DFT results

crystal, space group, case, functional, remark, result
In4CSeS, "Imma, #74", -, PET-MAD-S 1.6 (machine-learned potential), -, GH 20.56 GPa; VRH Young's modulus 54.14 GPa; VRH Poisson's ratio 0.317; longitudinal wave velocity of the polycrystalline aggregate 3.640 km/s; transverse wave speed cT in a polycrystalline solid 1.885 km/s; Debye temperature (elastic) 218.2 K
C12H4N2Se2, "P-1, #2", -, rVV10, doubtful, hole effective mass (harmonic mean over directions) 3.069 m₀
Sc5Zn4Al, P4/mmm, -, r²SCAN+SOC, -, enthalpy of formation -0.4 eV atom⁻¹
TiTa2W8, C2/m, -, HSE, -, mean density of states in a window of roughly ±0.4 eV centred on EF 0.449 states/eV per atom
Pt2Pb3Se3Te2, "R-3m, #166", -, r²SCAN-L, -, mean density of states in a window of roughly ±0.2 eV centred on EF 0.443 states/eV per atom
Al6MoO12, "R-3, #148", -, MACE-MPA-0+D3(BJ) (machine-learned potential), -, GH 106.4 GPa; VRH Young's modulus 275.3 GPa; single-crystal elastic constant C11 360.1 GPa; single-crystal elastic constant C12 136.1 GPa; single-crystal elastic constant C13 167.2 GPa; single-crystal elastic constant C33 334.9 GPa
Sr12Si3GeO4, "Pm, #6", uniaxial [001] strain of -3%, GGA-PBEsol, -, V/N 25 Å³ per atom
La2AsSe, "P4/mmm, #123", -, HSE, -, mean density of states in a window of roughly ±0.4 eV centred on EF 0.323 states/eV per atom